| crystal | case | functional | remark | net charge on O from ground-state IAO population analysis [e] |
|---|---|---|---|---|
| SiO2 on Si0.5Ge0.5(001) strained to Si | O atom (bonded to 2 Si at 1.64 to 1.65 Å with an angle of 134°; 2.5 Å from the defect's centre; 2.1 Å into the amorphous SiO2 from the interface) at an O vacancy (charge 0; 0.7 Å into the amorphous SiO2 from the interface) in a stack | HSE06 hybrid DFT | one small model of the interface; the alloy is an ordered stand-in | -0.91 |
| Al2O3/Ga-terminated GaAs(001) | O atom (bonded to 1 Al at 1.76 Å, 1 Ga at 1.85 Å and 1 Mg at 1.99 Å; bonded to the added Mg; 0.5 Å into the amorphous Al2O3 from the interface) at a Ga dangling bond (backed by two As and one O) with Mg in place of the Ga (charge 0; at the interface) in a stack | HSE06 hybrid DFT | one small model of the interface; includes a wider rearrangement of the stack; atoms move off their sites; the defect has rebonded away from its first site | -1.00 |
| Si(110)/SiO2/HfO2 stack | O atom (bonded to 2 Si at 1.67 to 1.71 Å with an angle of 121°; 2.6 Å from the defect's centre; 0.9 Å into the amorphous SiO2 from the Si/SiO2 interface at the channel's upper face) at an O vacancy (charge 0; 2.2 Å into the amorphous SiO2 from the SiO2/HfO2 interface nearest the channel's upper face) in a stack | HSE06 hybrid DFT | one small model of the interface | -0.89 |
| bilayer of a-HfO2 on top of a-InGa3Zn2O8 | O atom (bonded to 1 O at 1.29 Å and 1 In at 2.21 Å with an angle of 121°; 2.9 Å from the defect's centre; 2.0 Å into the amorphous InGa3Zn2O8 from the interface) at a Ga vacancy with added 3 H (charge +3; spin moment 1 μB; 2.4 Å into the amorphous InGa3Zn2O8 from the interface) in a stack | HSE06 hybrid DFT | one small model of the interface; includes a wider rearrangement of the stack; an unsure alignment; atoms move off their sites | -0.21 |